At the DFT-r2SCAN level, Au1 Ce1 Pb1 in P6_3/mmc shows a density ρ of 11.3 g/cc. At the DFT-r2SCAN level, Ca2Zn4SnGe3 in P-4m2 shows a density ρ of 5.59 g/cc.